| formula | space group | method | ΔHf [eV atom⁻¹] |
|---|---|---|---|
| C5Ge3Si8 | Cm, No. 8 | DFT (PBEsol) | 0.20 |
| CN7Nb8 | C2/m, No. 12 | PET-OMAD-S (machine-learned potential) | -1.26 |